* amorphous 10:1:1 indium-gallium-zinc oxide, O atom (bonded to 3 In; to 4 In without the defect; 2.48 Å from the defect) at interstitial H (charge -1; as H on metal; nearest metals In at 1.9 Å, In at 2.1 Å, Ga at 2.3 Å, Ga at 2.6 Å and In at 2.8 Å): r²SCAN (remark: not checked against measurements; a learned potential made the glass; usually not the lowest form at this charge; without the cell's charged background, about 0.2 eV higher per unit of positive charge; with the core hole its sign may differ) initial-state ΔBE(O 1s) vs. the O mean in the defect-free film -0.11 eV, initial-state chemical shift of the O 1s XPS binding energy from the same atom's defect-free value -0.44 eV
* zinc-blende SiGe in F-43m, Cd on Si's site, an ordered alloy, charge -1, spin 1/2, about Cs symmetry, nucleus: Ge with 4 Si at 2.40 to 2.41 Å, 3.79 Å from the atom with the most spin, mean of 2 alike: HSE06 (remark: sensitive to the k-mesh; the isotropic part lacks core polarization) ⁷³Ge hyperfine principal value A1 (ordered by increasing magnitude) -5.06 MHz, principal HFCC A(⁷³Ge), intermediate in magnitude -5.31 MHz, principal component of A(⁷³Ge) with the largest absolute value -11.8 MHz
* NH2 adsorbed on hydroxylated tetragonal SrTiO3(001), SrO-ended, with 3.3 OH that bridge two Sr and 3.3 lattice OH per nm², coverage 0.83 per nm², intact: r2SCAN+rVV10 (remark: the real surface's reconstruction is left out; the surface is metastable, as it has a lower form) net Bader charge of the adsorbate -0.12 e, adsorbate-induced shift of the vacuum level 0.06 eV, absolute value of the Hirshfeld magnetic moment on the adsorbate 0.83 μ_B
* reaction Mo(PhEt)2* → Mo(PhEt)* + PhEt* on Mo(110) precovered with 9.1 NH per nm², 1.75 nm² cell, PhEt: ethylbenzene: optB88-vdW//rev-vdW-DF2 (remark: the same calculation in rev-vdW-DF2 missed its lab check on clean surfaces' barriers; the layer has a lower arrangement that the search missed; the path may rise further; only an estimate, as no saddle converged) transition-state energy referenced to the vapour-phase reactant 0.73 eV
* 4H-silicon carbide, B-Sc pair (B_{C}–Sc_{Si}), most stable configuration of each charge state: r²SCAN (remark: the pair may not be bound; not checked against measurements) V_rel (q = -2, EF = VBM) 14.6 Å³, relaxation volume ΔV_rel of the -2 charge state, Fermi energy at the conduction band edge 13.9 Å³, sensitivity of the defect formation energy to biaxial tensile strain in the (001) plane, charge state -2, electron chemical potential at the VBM -418 meV/%, rate of change of formation energy with axial tensile strain, stress applied along [100] only, charge -2, electron chemical potential at the valence band maximum -167 meV/%
* fifth transition state in the aqueous cleavage of the Si-Si bond of SiF3-Si(OH)3 (a cluster model of silicon) by F⁻, 3 further explicit waters, etchant at 1 mol/L, associative path; at this point: 2 H transfers: ωB97M-V/SMD//B3LYP-D4 IAO charge on the central Si atom 2.00 e, net atomic charge of the leaving Si from IAO population analysis 1.06 e
* In diffusion along the coincidence interface of Cu(111) with Si-terminated 3C-SiC(111), matched at 13:9 surface cells, rotated by 13.9°, SiC strained by -1.4% and -1.4%: RPBE (remark: the same calculation in r2SCAN missed its lab check; an idealized interface) ΔE for moving the solute from its most stable bulk Cu site to the segregation site (negative = downhill) -0.14 eV
* bare MgO(100), one impact of a neutral 35 eV Ar atom, incident along the normal, aimed at a point 0.1 Å from the highest atom, which is O, on a line that passes 0.09 Å from O at the top and 0.10 Å from Mg 2.1 Å below the top, slab at 0 K, depths below the host's highest atom, negative above it: r2SCAN molecular dynamics (remark: the total energy wasn't well conserved; one trajectory, not a mean) kinetic energy (KE) of the substrate atoms at a simulation time of 198.4 fs 10.60 eV
* zinc-blende gallium(III) arsenide in F-43m, cubic, vanadium substituting for Ga, charge 0, spin 1, about Td symmetry, nucleus: As with 4 Ga at 2.45 to 2.46 Å, 6.18 Å from the atom with the most spin, mean of 12 alike: PBEsol on HSE06 geometries (remark: the isotropic part lacks core polarization; in a test radical the isotropic part was over 25% off the all-electron value) isotropic part of the ⁷⁵As hyperfine interaction 0.79 MHz, ⁷⁵As anisotropic hyperfine constant b (A∥ = a + 2b) -0.60 MHz
* monoclinic zirconium oxide, C-Sr pair (C_{O}–Sr_{Zr}), charge +2, at a 3-fold site of O, C1 symmetry, local vibrational mode: the 2nd highest of 3, an asymmetric O-C-O stretch: r²SCAN (remark: its lab check passed, but had no case like this; the structure may be metastable in r2SCAN) ¹²C→¹³C isotope shift of the harmonic frequency for the defect's C atom -31.4 cm-1, Δω_harm (¹⁶O → ¹⁸O at an O site 1.32 Å from the defect C) -16.3 cm-1
* (111) face of silicon with every top atom singly terminated by hydrogen and a subsequent HCl loading of 3.5 nm⁻², recoil ejection of SiH3 from the surface, COM kick to SiH3 along the outward normal, E_recoil = 3.985 eV, 1 Si-Si bond to slab, group's Si at depth 0.89 Å from topmost atom, A_cell = 1.15 nm², T = 0 K, one run: r2SCAN molecular dynamics restoring force on the SiH3 group at t = 10.48 fs 2.06 eV/Å, restoring force on the SiH3 group at t = 23.16 fs 2.02 eV/Å, restoring force on the SiH3 group at t = 38.56 fs 1.69 eV/Å, restoring force on the SiH3 group at t = 60.56 fs 0.96 eV/Å, restoring force on the SiH3 group at t = 91.36 fs 0.41 eV/Å
* aqueous equilibrium [Cu(C2H4NO2)2(H2O)2] + C2H4NO2⁻ ⇌ [Cu(C2H4NO2)3]⁻ + 2 H2O, ligand, in any protonation state: glycinate: PBE0-D3(BJ)/SMD//B3LYP-D4 with 12 explicit outer waters (remark: the same calculation in ωB97M-V/SMD missed its lab check; the method's mean absolute error on like measurements is 3.3 log units) log10 of the association constant at 25 °C 1.7
* bare (111)-oriented aluminum surface, ordered monolayer of the carboxylic acid C19H38O2 (R-COOH → RCOO* + ½ H2, R = octadecyl), coverage 4.15 molecules nm⁻², 2 per surface cell: r2SCAN+rVV10 on rev-vdW-DF2 geometries (remark: not checked against measurements) work function of the surface without the monolayer 4.15 eV
* a-GaZnO (Ga:Zn = 5:1), O atom (bonded to 2 Ga and 1 Zn; 3.65 Å from the defect) at an O vacancy (charge 0; the missing O was bonded to 3 Ga; nearest metals Ga at 1.2 Å, Ga at 1.7 Å, Ga at 2.6 Å, Ga at 3.1 Å and Ga at 3.1 Å): HSE06 on r2SCAN geometries (remark: such values missed their lab check; a learned potential made the glass; includes a lasting rearrangement of the glass) ¹⁷O C_Q 5.58 MHz
* a-InGaO (In:Ga = 3:1), O atom (neighbours In at 2.10 Å (which has 4 O), In at 2.17 Å (4 O), In at 2.18 Å (6 O), In at 2.25 Å (7 O); 2.7 Å from the defect) at an O vacancy (charge 0; the missing O was bonded to 4 In; nearest metals In at 1.7 Å, In at 2.2 Å, In at 2.4 Å, In at 2.8 Å and In at 3.3 Å): r2SCAN with a full core hole (remark: such values missed their lab check; a learned potential made the glass; it may ionize in a larger cell) O K-edge XAS onset shift vs. the same atom in the defect-free structure -0.67 eV, centre-of-gravity shift of the O K-edge absorption spectrum with respect to the same atom in the defect-free cell -0.11 eV
* monoclinic hafnium dioxide in P21/c, monoclinic, Sc-vacancy pair (Sc_{Hf}–V_{O}), 3-fold Hf-coordinated O site, mean distance 2.08 Å, total magnetic moment 1 μB for q = 0 and 0 μB for q = -1, metastable configuration for q = -1: r²SCAN (remark: this method missed its lab check) acceptor ionization energy (0/-) 3.83 eV, charge-state transition level (0/-) under the CBM 0.76 eV
* gaseous Co(acac)(CO)⁺, quartet, cation of: (acetylacetonato)(carbonyl)cobalt: ωB97M-V//ωB97X-D3(BJ) doublet-state electronic energy with respect to the quartet state 0.34 eV
* alpha-quartz silicon dioxide, Mg-vacancy pair (Mg_{Si}–V_{O}), net spin moment: 0 μB for charge 0, 1 μB for charge -1, metastable defect configuration for charge -1: HSE06 (remark: from an extrapolated curve; such values missed their lab check) Franck–Condon shift dFC in charge state -1, from the geometry of charge state 0 3.54 eV
* Hf in P63/mmc, C trapped at a vacancy, C next to 6 Hf: r²SCAN C Bader charge -2.22 e, V_Bader(C) 13.0 Å³
* homogeneous gas-phase protolytic reaction between SiH2IOH and H2O producing SiH2(OH)2 and HI: PBE0-D3(BJ)//ωB97X-D3(BJ) (remark: the same calculation in ωB97M-V missed its lab check on activation energies) activation enthalpy at 298 K relative to the separated reactants on the singlet surface 40.1 kJ mol⁻¹
* Ta diffusion along the (10-13)[1-210] symmetric tilt grain boundary in hcp Ru: RPBE (remark: the same calculation in r2SCAN missed its lab check) ΔE_sub of Ta relative to the most stable Ta state there 0.00 eV, relative energy of the substitutional Ta–vacancy pair on Ru sites, referenced to the most stable Ta state there 1.88 eV
* a single Zr adatom at a B step (with a triangular microfacet) of Zr(0001): PBEsol total-energy difference, adatom at the base of the step minus adatom on the terrace -1.215 eV
* ordered Ga0.75Al0.25P in P-43m, cubic, interstitial C atom (C_{i}), chemically ordered alloy, elemental reservoirs (Δμi = 0 for all species): r2SCAN with HSE06 band edges (remark: a lower state may be missing; not checked against measurements) defect formation energy E^f for a mid-gap Fermi level 4.50 eV, q minimizing the formation energy E_f(q) at EF = Eg/2 above the VBM 0.00 e
* homogeneous gas-phase protolytic reaction between In(CH3O)2(CH3) and CH3OH producing In(CH3O)3 and CH4: ωB97X-D3(BJ) length of the first reactant's indium–carbon bond undergoing reaction 2.11 Å, Mayer bond order in reactant 1 of the In–C bond involved in the reaction 1.09, Hirshfeld partial charge on the In atom of the first reactant 0.74 e, length of the reacting H–O bond in the second reactant 0.96 Å, H–O Mayer bond order in the second reactant (reacting bond) 0.98